First-principles data

- tetragonal CuPSiZr (space group No. 129), (100) surface, 7.1 Å thick film: PET-OMat-S (machine-learned potential) surface energy 1.72 J/m²
- rhombohedral Al3Co (space group No. 166): PET-OMat-S (machine-learned potential) (remark: without LO-TO splitting) top optical phonon 369 cm⁻¹
- triclinic magnesium titanate (MgTiO3) (space group No. 2), V_O^0 (site 2 of 3), 30-atom supercell, elemental reference states: LDA (remark: doubtful: it includes the strain energy of another functional's geometry) defect formation energy 6.80 eV
- tetragonal NZr2 (space group No. 136), C_N, sublattice concentration 1/8: PBEsol substitution energy 2.20 eV